First-principles data

Within r2SCAN, Ag1 Bi4 Cu2 (R-3m) is found to have a volume per atom of 25 Å^3/atom. gallium(II) bromide (C2/m) was studied in r2SCAN+rVV10, where its unit-cell parameter a equals 9.758 Å, its cell parameter along the c axis equals 5.240 Å, its ρ equals 4.051 g/cm³, its average nearest-neighbour interatomic distance equals 2.367 Å, its β angle of the conventional unit cell equals 102.2 ° and its shortest Br–neighbor distance in the first coordination shell equals 2.310 Å. As measured, GaBr2 (phase not stated) has a density of 3.46 g/cm³. Ag1 Cu4 Ir3 (Cm) was studied in r2SCAN, where its average nearest-neighbor distance at the 12-coordinate Ir site equals 2.663 Å. Within LDA, Ti3SiB (Cmcm) is found to have an E_form of -0.6 eV/atom. Within PBEsol, C1 Ga2 S1 (I-42d) (in the unit cell of Al₂CS) is found to have an elastic stiffness constant C13 of 99.96 GPa, an elastic stiffness constant C33 of 184.9 GPa, an elastic stiffness constant C44 of 94.16 GPa, a νH of 0.273, a polycrystalline longitudinal sound velocity of 6.608 km s⁻¹ and a transverse elastic wave velocity in the polycrystal of 3.693 km s⁻¹. Cr2 Hf1 N5 Ti2 (R-3m) was studied in AM05+SOC (remark: not the ground state), where its density of states N(E) averaged over approximately EF ± 0.2 eV equals 0.369 states/eV per atom, its largest atomic spin magnetic moment equals 2.353 μ_B and its max. abs. orbital moment on a single atom equals 0.026 μ_B. Within MACE-MPA-0 (machine-learned potential), Cu4 In2 Ni5 Sb1 (P3m1) is found to have a lowest optical phonon frequency at Γ (imaginary shown as negative) of 33.25 cm^-1. Within r2SCAN+D3(BJ), sulphur (C2/m) (pressure: 4 GPa) is found to have a theoretical Eg of 0.2 eV. As measured, S (Fddd) at ambient pressure has a band gap of 2.65 eV (298 K). Hf3NbC2N2 (R-3m) was studied in PET-OMat-S (machine-learned potential), where its G_VRH equals 152.9 GPa, its Hill Young's modulus EH equals 382.5 GPa, its elastic stiffness constant C11 equals 449.5 GPa, its elastic stiffness constant C12 equals 140.2 GPa, its elastic stiffness constant C13 equals 174.2 GPa and its elastic stiffness constant C33 equals 424.9 GPa. Within SevenNet-0 (machine-learned potential), Cd5 Mn1 Pt6 (Immm) is found to have a volume per atom of 17 Å^3/atom. Within PBEsol, As2 Ba1 Pt1 (Cmcm) is found to have a volume per atom of 23 Å^3/atom. Mo6 Pd1 Rh1 (Pm-3) was studied in rev-vdW-DF2, where its density of states N(E) averaged over approximately EF ± 0.2 eV equals 1.178 states/eV per atom. C₆H₄F₈N₂O₆ (P-1) (pressure: 1 GPa) was studied in HSE06+D3, where its theoretical Eg^dir equals 6.349 eV. Within GW (G0W0 from HSE06), C1 F1 Sr1 (C2/m) (under biaxial strain of -1.5% in the (001) plane) is found to have a theoretical Eg of 6.7 eV. V2B (I4/mcm) (at 5 GPa) was studied in HSE06, where its density of states N(E) averaged over approximately EF ± 0.2 eV equals 0.385 states/eV per atom. Mg4Hf4Cu3AgZn4 (P-43m) was studied in PBEsol, where its volume per atom equals 16 Å^3/atom. Fe5 Ir1 (Cmmm) (pressure: 5 GPa) was studied in PBEsol, where its unit-cell parameter a equals 4.010 Å, its lattice parameter b equals 8.583 Å, its cell parameter along the c axis equals 4.007 Å, its ρ equals 11.35 g/cm³, its average nearest-neighbour interatomic distance equals 2.440 Å and its shortest Ir–neighbor distance in the first coordination shell equals 2.484 Å. Within HSE06, Cu3 Ni1 Ta12 (I4/mmm) is found to have a volume per atom of 17 Å^3/atom. C3F6 (P-1) (at 4 GPa) was studied in rVV10, where its lowest optical phonon frequency at Γ (imaginary shown as negative) equals 59.48 cm^-1. Within HSE06+D3, C₂H₆Zn (P2₁/c) (pressure: 4 GPa) is found to have a theoretical Eg^dir of 5.648 eV. Within r2SCAN, Au2 Cu1 Mg3 Y3 (P-62m) (under biaxial strain of -1.2% in the (11-20) plane) is found to have a volume per atom of 22 Å^3/atom. Within HSE06, KHfTe2 (R3m) (remark: without LO-TO splitting) is found to have a maximum zone-center phonon frequency (no LO-TO splitting) of 183 cm^-1. Within rVV10, Pt2 Se8 Sn1 Ta1 (P2/m) is found to have a lowest optical phonon frequency at Γ (imaginary shown as negative) of -60.71 cm^-1. Within TASK, LiAgAl2Sn2Se8 (Imm2) is found to have an onset energy of strong light absorption (abs. coeff. 10/μm) of 3.084 eV, an optical reflectivity at a wavelength of 589 nm of 21.24 %, an optical constant n at 589 nm of 2.673, an extinction coefficient κ (λ = 589 nm) of 0.289, an optical constant n at 193 nm of 2.731 and an extinction coefficient κ (λ = 193 nm) of 1.910.